Computed values

Calculations on Mo on C's site in C (Fd-3m) (charge 0, spin 1, about Td symmetry, nucleus: C with 4 C at 1.54 Å, 3.57 Å from the atom with the most spin, mean of 6 alike) with HSE06 yield a ¹³C hyperfine tensor eigenvalue with the smallest absolute value of -0.41 MHz, a ¹³C hyperfine principal value A_2 (intermediate in magnitude) of -0.42 MHz, a ¹³C hyperfine principal value A_zz (largest in magnitude) of 0.93 MHz and a core polarisation term of the ¹³C isotropic HFCC of -0.01 MHz.
Calculations on the complex formed by a vanadium atom occupying a Si lattice site and a C-on-Si antisite defect in 4H-silicon carbide (P63mc) (4H polytype, charge 0, spin 1/2, on the quasi-cubic site of Si and the quasi-cubic site of Si, about C1 symmetry, nucleus: C with 3 Si at 1.87 to 1.88 Å and 1 V at 1.99 Å, 1.99 Å from the atom with the most spin) with HSE06 yield a ¹³C hyperfine tensor eigenvalue with the smallest absolute value of -17.7 MHz, a ¹³C hyperfine principal value A_2 (intermediate in magnitude) of -20.0 MHz, a ¹³C hyperfine principal value A_zz (largest in magnitude) of -21.4 MHz and a core polarisation term of the ¹³C isotropic HFCC of 3.21 MHz.
With HSE06, we obtain for C on N's site next to C on N's site in BN (F-43m) (charge +1, spin 1/2, about C2v symmetry, nucleus: C with 3 B at 1.57 to 1.59 Å, part of the defect and with the most spin, mean of 2 alike) a ¹³C hyperfine tensor eigenvalue with the smallest absolute value of -13.5 MHz, a ¹³C hyperfine principal value A_2 (intermediate in magnitude) of -21.6 MHz, a ¹³C hyperfine principal value A_zz (largest in magnitude) of 51.1 MHz and a core polarisation term of the ¹³C isotropic HFCC of -21.2 MHz.
With HSE06, we obtain for C on O's site next to C on O's site in alpha-Al2O3 (R-3c) (charge 0, spin 1, about C1 symmetry, nucleus: C with 1 C at 1.43 Å and 3 Al at 1.94 to 2.06 Å, part of the defect and with the most spin) a ¹³C hyperfine tensor eigenvalue with the smallest absolute value of 17.1 MHz, a ¹³C hyperfine principal value A_2 (intermediate in magnitude) of -19.2 MHz, a ¹³C hyperfine principal value A_zz (largest in magnitude) of 49.6 MHz and a core polarisation term of the ¹³C isotropic HFCC of -39.1 MHz.